{"formula": "Ge(100)(2×1) with two Br atoms per dimer (one on each Ge)", "case": "etch step (*Ge)2(*GeBr)GeBr + HCl(g) → (*Ge)2GeBrCl + *GeHBr (HCl breaking the Ge-Ge dimer bond), supercell cross-section 1.28 nm²", "xc": "transition-state theory on HSE06-D3(BJ)//r²SCAN+rVV10 with a ωB97M-V cluster correction", "remark": "r2SCAN+rVV10 missed its lab check on barriers", "log10 of the rate of crossing the barrier in s⁻¹ (from the gas at 1 Torr, per free site, 25 °C)": -29.6, "log10 of the rate of crossing the barrier in s⁻¹ (from the gas at 1 Torr, per free site, 250 °C)": -15.6, "log10 of the rate of crossing the barrier in s⁻¹ (from the gas at 1 Torr, per free site, 600 °C)": -8.0, "log10 of the rate constant of crossing the barrier in s⁻¹ (from the adsorbed state, 25 °C)": -23.3, "log10 of the rate constant of crossing the barrier in s⁻¹ (from the adsorbed state, 250 °C)": -8.4}